Computed values

When the aqueous species Hf(C6H4O2)(OH)4²⁻ (octahedral, singlet, ligand bound by 2 phenolic O; ligand, in any protonation state: catecholate) is calculated with B3LYP-D4/C-PCM with no outer waters, the bond length from Hf to the ligand's phenolic O is 2.166 Å, the shortest Hf–O(hydroxide) distance is 2.078 Å and the Hf–OH bond length (max) is 2.108 Å.